compound & space group & case & functional & remark & surface energy γ [J/m2] \\
\hline
Y3Sn7 & Cmmm & (100) surface, 6.5 Å film & r²SCAN & doubtful: the cells may differ in a second way, such as a distortion that only some of them made, so their differences needn't come from the stated change & 0.89 \\